Simulation summary

NbIr on SiGe(001)
functional: r2SCAN with HSE06 band edges
remark: this method failed its lab check
Schottky barrier Φ<sub>n</sub>: 0.66 eV
Schottky barrier Φ<sub>p</sub>: 0.38 eV